The (010) surface plane of Hf2WTiO8 (No. 44) (10.1 Å film) was studied in DFT (r2SCAN) (remark: doubtful), where its net magnetic moment equals 0.11 μB per atom.